With DFT-HSE06, we obtain for an O vacancy with added 2 F near the interface of amorphous SiO2 on amorphous InGaZnO4 (0.3 Å into the amorphous SiO2 from interface 1) (remark: one site in one model; not checked against measurements) a −ΔE for the capture of 2 free F atoms, with q = +1 before and after capture of 7.98 eV and a −ΔE for the capture of 2 free F atoms, with q = 0 before and after capture of 9.60 eV.